DFT results

crystal; space group; case; method; remark; log10 of the solubility in Cl atoms per host atom (100 °C); log10 of the solubility in Cl atoms per host atom (400 °C); log10 of the solubility in Cl atoms per host atom (800 °C)
tetragonal ruthenium oxide; No. 136; chlorine in an interstitial position, Cl_O plus the kicked-out O atom, p_HCl = p_H2 = 1 bar, competing compounds not considered; RPBE on rescaled r2SCAN geometries; "not checked against measurements; run without spin, though r2SCAN would give the crystal moments"; -89.2; -51.7; -34.3
hexagonal titanium; No. 194; chlorine in an interstitial position, p(Cl2) = 1 bar, compound formation neglected; RPBE on rescaled r2SCAN geometries; not checked against measurements; -5.4; -5.2; -5.0